Simulation summary

At the DFT-r2SCAN level, Heusler Ni2HfAl in Fm-3m shows an optical reflectivity R at 450 nm of 37 %, an optical reflectivity R at 550 nm of 47 %, an optical reflectivity R at 633 nm of 34 % and an optical reflectivity R at 650 nm of 33 %.
According to DFT-r2SCAN, Mg4NbPt5 in P4/mmm has an optical reflectivity R at 450 nm of 57 %, an optical reflectivity R at 550 nm of 63 %, an optical reflectivity R at 633 nm of 66 % and an optical reflectivity R at 650 nm of 66 %.
At the r2SCAN+rVV10 level, Pr3AlN in Pm-3m shows an optical reflectivity R at 450 nm of 51 %, an optical reflectivity R at 550 nm of 59 %, an optical reflectivity R at 633 nm of 58 % and an optical reflectivity R at 650 nm of 56 %.
At the DFT-r2SCAN level, SrNi2Zn in R-3m shows an optical reflectivity R at 450 nm of 54 %, an optical reflectivity R at 550 nm of 52 %, an optical reflectivity R at 633 nm of 50 % and an optical reflectivity R at 650 nm of 51 %.
At the DFT-r2SCAN level, Ta2RhC in R-3m shows an optical reflectivity R at 450 nm of 45 %, an optical reflectivity R at 550 nm of 55 %, an optical reflectivity R at 633 nm of 54 % and an optical reflectivity R at 650 nm of 54 %.
According to DFT-r2SCAN, MoCr2B4 in Immm has an optical reflectivity R at 450 nm of 47 %, an optical reflectivity R at 550 nm of 55 %, an optical reflectivity R at 633 nm of 60 % and an optical reflectivity R at 650 nm of 61 %.
At the DFT-r2SCAN level, SrPd2Al3 in P6/mmm shows an optical reflectivity R at 450 nm of 48 %, an optical reflectivity R at 550 nm of 60 %, an optical reflectivity R at 633 nm of 65 % and an optical reflectivity R at 650 nm of 67 %.
According to DFT-r2SCAN, HfPdPtIn in F-43m has an optical reflectivity R at 450 nm of 37 %, an optical reflectivity R at 550 nm of 31 %, an optical reflectivity R at 633 nm of 47 % and an optical reflectivity R at 650 nm of 53 %.
According to DFT-r2SCAN, Zr2Zn in I4/mmm has an optical reflectivity R at 450 nm of 57 %, an optical reflectivity R at 550 nm of 56 %, an optical reflectivity R at 633 nm of 55 % and an optical reflectivity R at 650 nm of 56 %.
At the DFT-r2SCAN level, CoNi2AgN in P4/mmm shows an optical reflectivity R at 450 nm of 40 %, an optical reflectivity R at 550 nm of 43 %, an optical reflectivity R at 633 nm of 49 % and an optical reflectivity R at 650 nm of 50 %.
At the r2SCAN+rVV10 level, YTe2Se in Cmcm shows an optical reflectivity R at 450 nm of 39 %, an optical reflectivity R at 550 nm of 59 %, an optical reflectivity R at 633 nm of 68 % and an optical reflectivity R at 650 nm of 68 %.
At the DFT-r2SCAN level, Pt12CuSn3 in P4/mmm shows an optical reflectivity R at 450 nm of 60 %, an optical reflectivity R at 550 nm of 62 %, an optical reflectivity R at 633 nm of 62 % and an optical reflectivity R at 650 nm of 62 %.
According to DFT-r2SCAN, YPdPt in Cmcm has an optical reflectivity R at 450 nm of 50 %, an optical reflectivity R at 550 nm of 46 %, an optical reflectivity R at 633 nm of 50 % and an optical reflectivity R at 650 nm of 52 %.
According to DFT-r2SCAN, Ca2Cu4AgGa3 in P-4m2 has an optical reflectivity R at 450 nm of 63 %, an optical reflectivity R at 550 nm of 72 %, an optical reflectivity R at 633 nm of 78 % and an optical reflectivity R at 650 nm of 79 %.
At the DFT-r2SCAN level, Hf2FeCo in P4/mmm shows an optical reflectivity R at 450 nm of 47 %, an optical reflectivity R at 550 nm of 49 %, an optical reflectivity R at 633 nm of 47 % and an optical reflectivity R at 650 nm of 46 %.
At the DFT-r2SCAN level, Mo8P5 in Pm shows an optical reflectivity R at 450 nm of 54 %, an optical reflectivity R at 550 nm of 52 %, an optical reflectivity R at 633 nm of 55 % and an optical reflectivity R at 650 nm of 55 %.